Computed values

CuAlGaTe4 (copper aluminum gallium telluride) [P222] by SevenNet-0 (machine-learned potential) → formation enthalpy -0.3 eV atom⁻¹
SrAuO2 (strontium gold oxide) [R-3m] by r²SCAN → formation enthalpy -1.5 eV atom⁻¹
orthorhombic BeSiN2 [Pna21] by PBEsol → formation enthalpy -1.3 eV atom⁻¹
LaGe [Cmcm] by BEEF-vdW (remark: doubtful: it includes the strain energy of another functional's geometry) → formation enthalpy -0.8 eV atom⁻¹
C8H14O6Te2 [P-1] by LDA (remark: doubtful: it includes the strain energy of another functional's geometry) → formation enthalpy -0.5 eV atom⁻¹
intermetallic CrCo3 [Pmmm] by PBEsol → formation enthalpy 0.0 eV atom⁻¹
W5Al2C3 (tungsten aluminum carbide) [R-3m] by rVV10+SOC (remark: doubtful: it includes the strain energy of another functional's geometry) → formation enthalpy 0.2 eV atom⁻¹
intermetallic ZrPt2Mg [P42/mmc] by MS1 (remark: doubtful: it includes the strain energy of another functional's geometry) → formation enthalpy -1.0 eV atom⁻¹
Cu2ZnGeSe4 [Ama2] by PBEsol → formation enthalpy -0.3 eV atom⁻¹
Sr2V2O5 (strontium vanadium oxide) [Pmmm] by PBEsol → formation enthalpy -2.7 eV atom⁻¹
intermetallic Ni4Rh5Zn [P4/mmm] by PBEsol → formation enthalpy 0.1 eV atom⁻¹
Ti2WP2 (titanium tungsten phosphide) [P4/mbm] by HSE06 → formation enthalpy -1.0 eV atom⁻¹